1. Sr2GeO4 (No. 70), substitutional terbium impurity at the strontium site: r2SCAN with HSE06 band edges unpaired electron count excluding 4f shells at charge +1 0.00, unpaired electron count excluding 4f shells at charge 0 1, unpaired electron count excluding 4f shells at charge -1 0.00
2. α-Al2O3 (R-3c), Hf on Al's site next to Zn on Al's site: HSE06 E_bind (positive means attraction) for EF at the VBM -0.21 eV, E_bind (positive means attraction) for EF at midgap 0.77 eV, E_bind (positive means attraction) for neutral defects 6.52 eV
3. ZB GaAs, pair made of a substitutional nitrogen impurity at the arsenic site and a substitutional selenium impurity at the arsenic site: HSE06 (remark: the host may rearrange around N_As–Se_As(-1)) metastable trap level Et − Ev (-/0) 1.26 eV, metastable trap depth Ec − Et (-/0) 0.09 eV
4. KLaTe2 (No. 166), substitutional antimony impurity at the tellurium site: HSE06 trap level Et − Ev (-/0) 0.82 eV, trap depth Ec − Et (-/0) 1.38 eV
5. LaTa3O9 (No. 12), (100)-oriented surface, terminated by a half layer of O over 2 O and Ta: r2SCAN shift of the outer O atoms toward the vacuum, relative to the slab midplane 0.10 Å
6. wurtzite AlN (No. 186), pair made of a substitutional lithium impurity at the aluminum site and a substitutional magnesium impurity at the aluminum site: HSE06 trap level Et − Ev (3-/2-) 2.71 eV, trap depth Ec − Et (3-/2-) 2.89 eV
7. PtAgB (No. 166), (0001)-oriented surface, terminated by Ag over Pt: r2SCAN WF 3.60 eV
8. Hg4BeSe5 (No. 82), mercury self-interstitial: r2SCAN+rVV10 with HSE06 band edges (remark: further charges may be stable) trap level Et − Ev (+/2+) 0.61 eV, trap depth Ec − Et (+/2+) 0.01 eV, trap level Et − Ev (0/+) 0.62 eV, trap depth Ec − Et (0/+) 0.00 eV
9. Au4Ga3 (No. 139), (101)-oriented surface, terminated by a half layer of Ga over Au: r2SCAN average surface stress (fxx + fyy)/2 (positive in tension) -0.1 N/m
10. brownmillerite Sr2In2O5, substitutional lithium impurity at the strontium site: r2SCAN with HSE06 band edges (remark: further charges may be stable) unpaired-spin count for q = 0 1, unpaired-spin count for q = -1 0.00
11. Sn2IF3 (No. 63), (100)-oriented surface, terminated by Sn2IF3 over Sn2IF3, from the bulk band edges: HSE06 conduction band minimum below the vacuum level 2.49 eV
12. PbC12N4H10Br2 (No. 2): HSE06 computed monolayer band gap 1.56 eV
13. Mg2HgS3 (No. 43), sulfur-on-mercury antisite: r2SCAN with HSE06 band edges (remark: further charges may be stable) ZPL energy for electron capture by the +1 charge state 1.72 eV, relaxation energy for electron capture in charge state +1 0.62 eV, mean phonon energy ħω for electron capture at q = +1 27 meV, S (Huang–Rhys, lower bound) for e⁻ capture at q = +1 22.9, configuration-coordinate crossing-point barrier for electron capture by the +1 charge state 0.48 eV, PL peak position for radiative electron capture by the +1 charge state 1.09 eV
14. NaLuP2S6 (No. 2), (011)-oriented surface, terminated by S over Na, from the bulk band edges: r2SCAN conduction band minimum below the vacuum level 3.22 eV
15. zircon-type ZrSiO4, zirconium self-interstitial: r2SCAN with HSE06 band edges unpaired-spin count for q = +4 0.00, unpaired-spin count for q = +3 1, unpaired-spin count for q = +2 0.00, unpaired-spin count for q = +1 1, unpaired-spin count for q = 0 0.00, unpaired-spin count for q = -1 1
16. ScCo2 (Fd-3m), (100) surface, ending in 2 Co over Sc: r2SCAN WF 4.07 eV
17. diamond cubic Si, pair made of a bismuth substitutional and a zinc substitutional: HSE06 (remark: shallow levels aren't counted) max. stable charge state 0 e, lowest stable q -1 e
18. GaAlO3 (No. 33), substitutional chromium impurity at the gallium site, site 4a at 0.18 0.15 0: r2SCAN with HSE06 band edges trap level Et − Ev (-/0) 4.52 eV, trap depth Ec − Et (-/0) 0.76 eV
19. Ge(SO3)2 (No. 14), oxygen self-interstitial, in the growth that favours it most: r2SCAN with HSE06 band edges (remark: further charges may be stable) formation energy with the Fermi level at midgap 0.11 eV
20. Mo2S3 (P21/m), (20-1) surface, ending in S over half a plane of S and Mo and, on the other side, ending in Mo over half a plane of S, S and 2 S: r2SCAN average surface energy 0.60 J/m2, azimuthally averaged mean surface stress (tensile > 0) 0.2 N/m
21. β-Si3N4, pair made of interstitial hydrogen and interstitial hydrogen: HSE06 (remark: shallow levels aren't counted) max. stable charge state 2 e, lowest stable q -2 e
22. zinc-blende ZnSe (No. 216), pair made of a substitutional lithium impurity at the zinc site and a vacant selenium site: HSE06 trap level Et − Ev (-/+) 1.68 eV, trap depth Ec − Et (-/+) 0.73 eV
23. Ba2ErCl7 (P21/c), (010) surface, ending in Cl over Ba, from the bulk band edges: HSE06 (remark: 4f levels left out) valence band maximum below the vacuum level 7.79 eV
24. NbO2 (No. 14), vacant oxygen site, site 4e at 0.12 0.73 0.4, in the growth that favours it most: r2SCAN with HSE06 band edges (remark: further charges may be stable) formation energy with the Fermi level at midgap 2.14 eV